Gd2Au2GaBi (P-6m2) was studied in PET-OMat-S (machine-learned potential) (remark: without LO-TO splitting), where its top optical phonon equals 156 cm-1.